- Fe3CoNi3 (R3m, rhombohedral), (11-20) surface plane, 6.2 Å film: r²SCAN electronic DOS in a window of about ±0.2 eV centered on the Fermi energy 0.752 states/eV per atom, spin polarization P close to the Fermi level -57.67 %, largest local spin magnetic moment μ_spin 3.240 μB
- Cu2ZrTe3 (C2/m, monoclinic), (001) surface plane, 14.3 Å film: LDA electronic DOS in a window of about ±0.2 eV centered on the Fermi energy 0.094 states/eV per atom
- UMn4P2 (P42/mnm, tetragonal), (001) surface plane, 3.6 Å film: r²SCAN (remark: doubtful) electronic DOS in a window of about ±0.2 eV centered on the Fermi energy 0.859 states/eV per atom, spin polarization P close to the Fermi level -41.43 %, largest local spin magnetic moment μ_spin 2.325 μB
- Au9Sn (C2/m, monoclinic): PBEsol electronic DOS in a window of about ±0.2 eV centered on the Fermi energy 0.300 states/eV per atom
- Sc2Ni6B (Fm-3m, cubic), (111) surface plane, 8.6 Å film: PBEsol electronic DOS in a window of about ±0.2 eV centered on the Fermi energy 0.355 states/eV per atom
- La6CSb2 (Fm-3m, cubic), (111) surface plane, 5.8 Å film: r²SCAN electronic DOS in a window of about ±0.2 eV centered on the Fermi energy 1.661 states/eV per atom
- Mg3La3Pd2In (P-62m), (10-10) surface, 13.0 Å film: r²SCAN+SOC electronic DOS in a window of about ±0.2 eV centered on the Fermi energy 0.803 states/eV per atom
- NbMoSi (P-62m, hexagonal), (10-10) surface plane, 17.9 Å film: r²SCAN+SOC electronic DOS in a window of about ±0.2 eV centered on the Fermi energy 0.480 states/eV per atom
- PtHg, (110) film, about 8 Å thick, with Cd for the outermost Hg: r²SCAN electronic DOS in a window of about ±0.2 eV centered on the Fermi energy 0.307 states/eV per atom
- ZrIrAs (P-62m, hexagonal), (10-10) surface plane, 17.0 Å film: r²SCAN electronic DOS in a window of about ±0.2 eV centered on the Fermi energy 0.430 states/eV per atom
- TiPd2Sn, (100) film, about 8 Å thick ({110} on the underlying tetragonal axes), with Pt for the outermost Pd: PBEsol electronic DOS in a window of about ±0.2 eV centered on the Fermi energy 0.968 states/eV per atom
- PdZrSb2 (P4/nmm, tetragonal), (100) surface plane, 6.3 Å film: HSE12s+SOC (remark: doubtful) electronic DOS in a window of about ±0.2 eV centered on the Fermi energy 0.453 states/eV per atom
- LaRu2Ge2 (I4/mmm, tetragonal), (100) surface plane, 4.3 Å film: LDA electronic DOS in a window of about ±0.2 eV centered on the Fermi energy 1.042 states/eV per atom
- Hf2Mo3Ge4 (P21/c, monoclinic), (010) surface plane, 10.2 Å film: HISS electronic DOS in a window of about ±0.2 eV centered on the Fermi energy 0.276 states/eV per atom
- WPt2Ni (I4/mmm, tetragonal), (100) surface plane, 7.6 Å film: PBEsol electronic DOS in a window of about ±0.2 eV centered on the Fermi energy 0.722 states/eV per atom
- Sc2Pt5Zn (Pbam, orthorhombic), (100) surface plane, 13.9 Å film: HSEsol electronic DOS in a window of about ±0.2 eV centered on the Fermi energy 0.208 states/eV per atom